compound; symmetry; case; theory; remark; result
orthorhombic Al₄AuPtBa₂; Amm2, no. 38; -; r²SCAN+SOC; -; density of states within about 0.2 eV of the Fermi level 0.495 states/eV per atom
orthorhombic Ti₅Ge; Cmmm, no. 65; -; LDA; -; density of states within about 0.2 eV of the Fermi level 1.150 states/eV per atom
rhombohedral Cu₂RhBa (112̄0) surface; R3̄m, no. 166; 6.4 Å thick film; HSE06; -; density of states within about 0.2 eV of the Fermi level 0.467 states/eV per atom
monoclinic V₂NiSe₄; C2/m, no. 12; -; r2SCAN; -; density of states within about 0.2 eV of the Fermi level 0.677 states/eV per atom
YCuZn; P-62m; (10-10) surface, 18.3 Å film; HSE06; -; density of states within about 0.2 eV of the Fermi level 0.682 states/eV per atom
Sc5HfZn6; -; (010) film, about 14 Å thick ({110} on the underlying cubic axes), with Zr for the outermost Sc; PBEsol; -; density of states within about 0.2 eV of the Fermi level 1.003 states/eV per atom
Ta2VW3; P4/mmm; (110) surface, 6.7 Å film; r2SCAN; -; density of states within about 0.2 eV of the Fermi level 0.995 states/eV per atom
ScZrInGa; P4mm; -; r2SCAN; -; density of states within about 0.2 eV of the Fermi level 0.900 states/eV per atom
orthorhombic Sn₂Pd₅ (010) surface; Ibam, no. 72; 12.5 Å thick film; HSE06; doubtful; density of states within about 0.2 eV of the Fermi level 0.370 states/eV per atom
hexagonal InHf₅ (101̄0) surface; P6̄2m, no. 189; 18.8 Å thick film; r²SCAN+D3(BJ); -; density of states within about 0.2 eV of the Fermi level 0.847 states/eV per atom
tetragonal Ag₂SrSbAs (100) surface; P4/nmm, no. 129; 4.6 Å thick film; PBEsol; doubtful; density of states within about 0.2 eV of the Fermi level 0.516 states/eV per atom
La5Cu4Zn; P4/mmm; (110) surface, 10.2 Å film; HSE06; -; density of states within about 0.2 eV of the Fermi level 0.818 states/eV per atom
tetragonal Au₄HfMg₃; P4/mmm, no. 123; -; HISS; -; density of states within about 0.2 eV of the Fermi level 0.358 states/eV per atom
monoclinic MnCoS₃ (010) surface; P2₁/m, no. 11; 11.4 Å thick film; LDA; doubtful; "density of states within about 0.2 eV of the Fermi level 0.719 states/eV per atom; spin polarisation near the Fermi level -7.56 %; largest spin moment on one atom 2.218 μB"
TaWN; P31m; (10-10) surface, 4.5 Å film; optB88-vdW; -; density of states within about 0.2 eV of the Fermi level 1.013 states/eV per atom
monoclinic Hf₅C₄N; C2/m, no. 12; -; PBEsol; -; density of states within about 0.2 eV of the Fermi level 0.158 states/eV per atom